Simulation summary

zinc nickel platinum oxide (ZnNiPt2O6) (space group No. 65), T/K = 300
functional: r²SCAN+U
lattice thermal conductivity (κ_l) along [100]: 24 W/m·K
κ_ph ∥ b: 19 W/m·K
lattice thermal conductivity along the c axis: 36 W/m·K

intermetallic SmNiIn (space group No. 189)
functional: r2SCAN
average on-site IFC (Sm): 88 N/m
average on-site IFC (Ni): 60 N/m
average on-site IFC (In): 97 N/m